We ran MACE-MPA-0 (machine-learned potential) on Y2AuZn (space group P4/mmm) and found that its lowest zone-center optical phonon frequency (negative if imaginary) is 65.98 cm-1.
When MoF₃ (space group R3̄c) is calculated with PBE0 (remark: not the ground state), the lowest zone-center optical phonon frequency (negative if imaginary) is 104.8 cm-1.
We ran PET-MAD-S 1.6 (machine-learned potential) on VNb₂HfC₄ (space group I4/mmm) and found that its lowest zone-center optical phonon frequency (negative if imaginary) is 159.1 cm-1.
We ran HSE06+D3 on HfLi₂Cl₆ (space group R3̄) and found that its lowest zone-center optical phonon frequency (negative if imaginary) is 86.29 cm-1.
We ran DFT-r2SCAN on Al2In2PAsSb2 (space group Cm) (-0.5% uniaxial strain along [100]) and found that its lowest zone-center optical phonon frequency (negative if imaginary) is 38.98 cm-1.
When full-Heusler Fe₂TiSi is calculated with DFT-PBEsol, the lowest zone-center optical phonon frequency (negative if imaginary) is 300.7 cm-1.
When WZn₂MgAs₄ (space group I4̄2m) is calculated with DFT-PBEsol, the lowest zone-center optical phonon frequency (negative if imaginary) is 43.79 cm-1.
We ran PET-MAD-S 1.6+D3(BJ) (machine-learned potential) on Au₂AsPSe₈ (space group P1) and found that its lowest zone-center optical phonon frequency (negative if imaginary) is 36.23 cm-1.
We ran DFT-PBEsol on Zn₃S₂Se (space group R3m) and found that its lowest zone-center optical phonon frequency (negative if imaginary) is 36.39 cm-1, its average lattice thermal conductivity at 300 K is 15.33 W/m·K, its lattice thermal conductivity perpendicular to the c axis at 300 K is 17.16 W/m·K, its c-axis lattice thermal conductivity at 300 K is 11.66 W/m·K and its isotropic average of the lattice thermal conductivity tensor at 300 K in the absence of isotopic disorder is 15.98 W/m·K.
We ran PET-MAD-S 1.6 (machine-learned potential) on FeSi (space group Pm-3m) (+3% biaxial strain in the (001) plane) and found that its lowest zone-center optical phonon frequency (negative if imaginary) is 309.7 cm-1.
When V₂Mg₃O₈ (space group R3̄m) is calculated with DFT-PBEsol, the lowest zone-center optical phonon frequency (negative if imaginary) is 169.4 cm-1, the mean electronic dielectric constant ε∞ is 3.697, the directionally averaged long-wavelength refractive index is 1.923 and the refractive index difference ne − no is 0.047.
When LaPtP (space group P-6m2) is calculated with DFT-PBEsol, the lowest zone-center optical phonon frequency (negative if imaginary) is 38.80 cm-1, the phonon-induced electrical resistivity parallel to the basal plane at 300 K is 53.18 uOhm cm, the ρph(300 K) along c is 64.03 uOhm cm, the dimensionless electron–phonon coupling λel-ph is 0.324 and the electron MFP at 300 K is 6.034 nm.
We ran MACE-MPA-0 (machine-learned potential) on AuNi₇ (space group Fm3̄m) and found that its lowest zone-center optical phonon frequency (negative if imaginary) is 93.84 cm-1.
We ran DFT-PBEsol on In₃Se₂S₂ (space group C2/m) (under biaxial strain of -4.5% in the (001) plane) and found that its lowest zone-center optical phonon frequency (negative if imaginary) is 58.39 cm-1.
We ran DFT-PBEsol on ZnAgAu₂ (space group P4/mmm) and found that its lowest zone-center optical phonon frequency (negative if imaginary) is 67.27 cm-1, its phonon-induced electrical resistivity parallel to the basal plane at 300 K is 4.516 uOhm cm, its ρph(300 K) along c is 5.441 uOhm cm, its dimensionless electron–phonon coupling λel-ph is 0.294 and its electron MFP at 300 K is 19.50 nm.
When InBPSb (space group R3m) is calculated with DFT-r2SCAN, the lowest zone-center optical phonon frequency (negative if imaginary) is 25.61 cm-1.
When SrS (space group P6₃/mmc) is calculated with DFT-r2SCAN, the lowest zone-center optical phonon frequency (negative if imaginary) is 79.56 cm-1, the average lattice thermal conductivity at 300 K is 7.579 W/m·K, the lattice thermal conductivity perpendicular to the c axis at 300 K is 7.560 W/m·K, the c-axis lattice thermal conductivity at 300 K is 7.618 W/m·K and the isotropic average of the lattice thermal conductivity tensor at 300 K in the absence of isotopic disorder is 7.623 W/m·K.
We ran DFT-HSE06 on Zn₅TiSb (space group P4/mmm) and found that its lowest zone-center optical phonon frequency (negative if imaginary) is 68.82 cm-1.
When Cu2SnTe3 (space group Imm2) is calculated with DFT-r2SCAN, the lowest zone-center optical phonon frequency (negative if imaginary) is 47.75 cm-1, the average lattice thermal conductivity at 300 K is 7.607 W/m·K and the isotropic average of the lattice thermal conductivity tensor at 300 K in the absence of isotopic disorder is 7.759 W/m·K. Experimentally, Cu2SnTe3 (phase not stated) has a thermal conductivity of 14.4 W/(m K) (300 K, with excess Sn).
We ran DFT-r2SCAN on Ge₅Si₃ (space group Amm2) and found that its lowest zone-center optical phonon frequency (negative if imaginary) is 72.70 cm-1.
When Zr3PdPt2Zn3In3 (space group Imm2) (at 5 GPa) is calculated with DFT-PBEsol, the lowest zone-center optical phonon frequency (negative if imaginary) is 36.14 cm-1.
When Al₄GaN₅ (space group I4/m) is calculated with DFT-r2SCAN, the lowest zone-center optical phonon frequency (negative if imaginary) is 248.4 cm-1, the average lattice thermal conductivity at 300 K is 30.47 W/m·K, the lattice thermal conductivity perpendicular to the c axis at 300 K is 30.82 W/m·K, the c-axis lattice thermal conductivity at 300 K is 29.78 W/m·K and the isotropic average of the lattice thermal conductivity tensor at 300 K in the absence of isotopic disorder is 30.69 W/m·K.
When Nb₂CaBaO₆ (space group Fm3̄m) (at a pressure of 7.5 GPa) is calculated with PET-OMat-S (machine-learned potential), the lowest zone-center optical phonon frequency (negative if imaginary) is -121.1 cm-1.
When Hg₇S₄Te₃ (space group R3m) is calculated with DFT-PBEsol, the lowest zone-center optical phonon frequency (negative if imaginary) is 13.38 cm-1.